First-principles data

The etch step *Hf + *OH + HF(g) + NH3(g) → *Hf-F + H2O(g) + NH3(g) (HF turning OH into H2O, with NH3 as the proton's relay) on hydroxylated HfO₂(-111) in the monoclinic phase, with terminal OH at 2.3 per nm², bridging OH at 2.3 per nm² and H₂O at 2.3 per nm² (A = 1.31 nm² per surface cell) was studied in RPBE//r2SCAN+rVV10 (remark: not checked against measurements; a better way to the gas may need less; the product is barely a minimum), where its desorption energy (E_des) of both product molecules equals 0.64 eV.